Simulation summary

Within r2SCAN+U and HSE06, Sr3FeO4F in I4/mcm is found to have a largest ω_LO among the polar modes of 709 cm^-1.
MgSn2F6 in No. 14 was studied in r2SCAN meta-GGA, where its largest ω_LO among the polar modes equals 532 cm^-1.
Within r2SCAN meta-GGA, La3Y13O24 in No. 5 is found to have a largest ω_LO among the polar modes of 608 cm^-1.
NaDyS2 in No. 166 was studied in r2SCAN meta-GGA, where its largest ω_LO among the polar modes equals 312 cm^-1.
Within r2SCAN meta-GGA, Tl3Ga9O2S13 in No. 174 is found to have a largest ω_LO among the polar modes of 630 cm^-1.
Within r2SCAN meta-GGA, Cu2ZnIn2S5 in Cm is found to have a largest ω_LO among the polar modes of 351 cm^-1.
NaZnPO4 in P21/c was studied in r2SCAN meta-GGA, where its largest ω_LO among the polar modes equals 1161 cm^-1.
Within r2SCAN+U and HSE06, Sr6AlMo3O14 in C2 is found to have a largest ω_LO among the polar modes of 780 cm^-1.
Within r2SCAN and r2SCAN+rVV10, HgZn3Te4 in No. 31 is found to have a largest ω_LO among the polar modes of 202 cm^-1.
Within r2SCAN and PBEsol+U, AuCrSe2 in No. 166 is found to have a largest ω_LO among the polar modes of 311 cm^-1.
BiInSe2 in No. 160 was studied in r2SCAN and r2SCAN+rVV10, where its largest ω_LO among the polar modes equals 165 cm^-1.
LiAsF6·H2O in No. 74 was studied in r2SCAN meta-GGA, where its largest ω_LO among the polar modes equals 3751 cm^-1.
GeB4O7 in No. 31 was studied in r2SCAN meta-GGA, where its largest ω_LO among the polar modes equals 1361 cm^-1.
Within r2SCAN meta-GGA, Li4RuH6 in No. 167 is found to have a largest ω_LO among the polar modes of 1617 cm^-1.
Within r2SCAN and r2SCAN+rVV10, orthorhombic PbBr2 is found to have a largest ω_LO among the polar modes of 151 cm^-1.
rock-salt LiCl was studied in r2SCAN meta-GGA, where its largest ω_LO among the polar modes equals 400 cm^-1. In experiments on it, the zone-centre LO phonon is 398 cm⁻¹ (NaCl type, infrared reflectivity oscillator fit).
Within r2SCAN meta-GGA, Zn2SeS in No. 160 is found to have a largest ω_LO among the polar modes of 333 cm^-1.
Within r2SCAN meta-GGA, Ba2SnS3F2 in No. 62 is found to have a largest ω_LO among the polar modes of 420 cm^-1.
Within r2SCAN meta-GGA, HfO2 in No. 61 is found to have a largest ω_LO among the polar modes of 797 cm^-1.
Within r2SCAN meta-GGA, K5Pr4Si4O16F in No. 82 is found to have a largest ω_LO among the polar modes of 988 cm^-1.
RuOF2 in Immm was studied in r2SCAN+rVV10 and HSE06, where its largest ω_LO among the polar modes equals 992 cm^-1.
Within r2SCAN and r2SCAN+rVV10, SnSiS3 in No. 14 is found to have a largest ω_LO among the polar modes of 614 cm^-1.
olivine MnPO4 was studied in r2SCAN+U and HSE06, where its largest ω_LO among the polar modes equals 1212 cm^-1.
NiTa2O6 in No. 150 was studied in r2SCAN+U and HSE06, where its largest ω_LO among the polar modes equals 847 cm^-1.